Computed values

1. a-InGaZnO4 (low density, 5.24 g/cc), O atom (bonded to 1 In and 2 Ga; 2.53 Å from the defect) at interstitial H (charge -1; as H on metal; nearest metals In at 1.9 Å, In at 2.1 Å, Ga at 3.1 Å, Ga at 3.1 Å and Zn at 3.4 Å): r2SCAN meta-GGA (remark: such values missed their lab check; a learned potential made the glass; usually not the lowest form at this charge) C_Q(¹⁷O) 5.85 MHz, electric field gradient asymmetry parameter 0.24